r²SCAN gives Te at infinite dilution in InTi₃N (Pm-3m) (remark: it replaces In) an E_sol at the solubility limit of 2.15 eV and a solute-induced volume change of 0.0 Å³ per solute atom.